{"compound": "ordered Hf₀.₅Zr₀.₅Ag₄", "space_group": "C2/m", "system": "uniaxially strained by +3.6% along [100]", "method": "PBEsol", "average DOS within approximately ±0.2 eV of the Fermi level [states/eV per atom]": 0.412, "tension-positive uniaxial stress [GPa]": 3.887}
{"compound": "MgCo₂BiO₆", "space_group": "R3", "system": "pressure: 12 GPa", "method": "PBEsol", "average DOS within approximately ±0.2 eV of the Fermi level [states/eV per atom]": 0.375}
{"compound": "Mg4GaSn5", "space_group": "P4/mmm", "method": "r2SCAN", "average DOS within approximately ±0.2 eV of the Fermi level [states/eV per atom]": 0.405}
{"compound": "Nb2Rh3", "space_group": "Immm", "method": "r2SCAN", "average DOS within approximately ±0.2 eV of the Fermi level [states/eV per atom]": 0.852}
{"compound": "CrCo2B4", "space_group": "Immm", "method": "HISS", "average DOS within approximately ±0.2 eV of the Fermi level [states/eV per atom]": 0.119}
{"compound": "ScGe2BiSe5", "space_group": "R3m", "method": "LDA", "average DOS within approximately ±0.2 eV of the Fermi level [states/eV per atom]": 0.184}
{"compound": "TaPd2", "space_group": "Immm", "method": "optB88-vdW", "average DOS within approximately ±0.2 eV of the Fermi level [states/eV per atom]": 0.600, "mean carrier speed at the Fermi energy [10⁵ m/s]": 5.126, "G_VRH [GPa]": 75.72, "E_Hill [GPa]": 202.9, "Hill-averaged Poisson ratio": 0.340, "longitudinal acoustic velocity (polycrystalline average) [km s⁻¹]": 4.770}
{"compound": "PdCu₂Al₃", "space_group": "P4/mmm", "system": "(001) in-plane biaxial strain of +1.6%, no out-of-plane cell relaxation", "method": "PBEsol", "average DOS within approximately ±0.2 eV of the Fermi level [states/eV per atom]": 0.260, "ΔE vs. the undeformed cell [meV per atom]": 4.992, "avg. in-plane stress (+ = tension) [GPa]": 4.253}
{"compound": "MoRu₂Co", "space_group": "Cmcm", "method": "PBEsol", "average DOS within approximately ±0.2 eV of the Fermi level [states/eV per atom]": 0.704}
{"compound": "cobalt digermanide", "space_group": "C2/m", "system": "biaxial ε∥ = +2%, (001) plane", "method": "LDA", "average DOS within approximately ±0.2 eV of the Fermi level [states/eV per atom]": 0.550}
{"compound": "BaIr", "space_group": "Cmcm", "method": "r2SCAN", "average DOS within approximately ±0.2 eV of the Fermi level [states/eV per atom]": 0.516, "energy relative to the R3̄m phase [meV per atom]": -7.37}
{"compound": "NiPtAl₂", "space_group": "P4/mmm", "method": "r2SCAN", "average DOS within approximately ±0.2 eV of the Fermi level [states/eV per atom]": 0.401, "mean carrier speed at the Fermi energy [10⁵ m/s]": 6.790}
{"compound": "LuGa₂Al₂", "space_group": "I4/mmm", "system": "biaxial ε∥ = +1%, (001) plane", "method": "WC", "average DOS within approximately ±0.2 eV of the Fermi level [states/eV per atom]": 0.421}
{"compound": "In₂SnN", "space_group": "P6₃/mmc", "method": "SG4", "average DOS within approximately ±0.2 eV of the Fermi level [states/eV per atom]": 0.456}
{"compound": "CV₂", "space_group": "P3̄m1", "system": "uniaxially strained by -1.2% along [0001]", "method": "HISS", "average DOS within approximately ±0.2 eV of the Fermi level [states/eV per atom]": 0.266, "mean carrier speed at the Fermi energy [10⁵ m/s]": 3.251, "ΔE vs. the undeformed cell [meV per atom]": 2.470, "tension-positive uniaxial stress [GPa]": -6.539}
{"compound": "FeI₄", "space_group": "I4̄2m", "method": "OFR2", "average DOS within approximately ±0.2 eV of the Fermi level [states/eV per atom]": 0.818, "electron spin polarization in an energy window around EF [%]": 86.24, "maximum spin magnetic moment on a single atom [μ_B]": 3.308}
{"compound": "MoSnPtS₆", "space_group": "P3m1", "method": "r2SCAN+rVV10", "average DOS within approximately ±0.2 eV of the Fermi level [states/eV per atom]": 0.172}
{"compound": "K₂N₂Cl", "space_group": "C2/m", "system": "uniaxially strained by +1.5% along [100]", "method": "v2-sregTM", "average DOS within approximately ±0.2 eV of the Fermi level [states/eV per atom]": 0.533}
{"compound": "Ti₃Cr₂", "space_group": "R3̄m", "system": "in the Ti₃Mo₂ lattice", "method": "PBEsol", "average DOS within approximately ±0.2 eV of the Fermi level [states/eV per atom]": 1.014}
{"compound": "BaTaP2", "space_group": "R-3m", "method": "SCAN+rVV10", "average DOS within approximately ±0.2 eV of the Fermi level [states/eV per atom]": 0.536, "mean carrier speed at the Fermi energy [10⁵ m/s]": 4.411}
{"compound": "TiMoRuCo₃", "space_group": "R3m", "method": "MGGAC", "average DOS within approximately ±0.2 eV of the Fermi level [states/eV per atom]": 1.512}
{"compound": "Mo₂Sn₂C", "space_group": "P6₃/mmc", "method": "BEEF-vdW", "average DOS within approximately ±0.2 eV of the Fermi level [states/eV per atom]": 0.561}
{"compound": "In3Se4", "space_group": "R-3m", "system": "at 2 GPa", "method": "r2SCAN", "average DOS within approximately ±0.2 eV of the Fermi level [states/eV per atom]": 0.151}
{"compound": "FeCo3B4", "space_group": "Pm", "system": "-2.25% uniaxial strain along [010], other dimensions held", "method": "PBEsol", "average DOS within approximately ±0.2 eV of the Fermi level [states/eV per atom]": 0.529, "electron spin polarization in an energy window around EF [%]": -40.47, "maximum spin magnetic moment on a single atom [μ_B]": 0.812, "ΔE vs. the undeformed cell [meV per atom]": 6.229, "tension-positive uniaxial stress [GPa]": -12.06}